Computed values

At the GGA-PBEsol level, ordered In<sub>0.625</sub>Ga<sub>0.375</sub>Te in Pm, No. 6 (+1% biaxial strain in the (001) plane) (remark: doubtful) shows an energy relative to the unstrained structure of 1.540 meV/atom.
At the SOGGA11 level, ZnMnF<sub>4</sub> in C2/c, No. 15 shows a calculated E<sub>g</sub> of 2.29 eV.